crystal; case; method; remark; result
4H-silicon carbide; Ca_Si, 4H polytype, charge -1, spin 1/2, on the quasi-cubic site of Si, about Cs symmetry, nucleus: C with 3 Si at 1.84 to 1.86 Å and 1 Ca at 2.23 Å, with the most spin; HSE; -; "carbon-13 contact hyperfine coupling 67.8 MHz; dipolar ¹³C hyperfine coupling constant T (A∥ = a_iso + 2T) 58.5 MHz; Voronoi spin population of the atom 0.618 electrons; integrated s spin density inside the atomic PAW sphere 0.021 electrons; p-projected spin magnetization within the atom's PAW sphere 0.331 electrons"
cubic diamond (carbon); Be_C–Be_C pair, charge +1, spin 1/2, about Cs symmetry, nucleus: C with 3 C at 1.51 to 1.52 Å and 1 Be at 1.80 Å, with the most spin; r²SCAN on HSE06 geometries; in a test radical the isotropic part was over 25% off the all-electron value; "carbon-13 contact hyperfine coupling 90.2 MHz; dipolar ¹³C hyperfine coupling constant T (A∥ = a_iso + 2T) 33.2 MHz"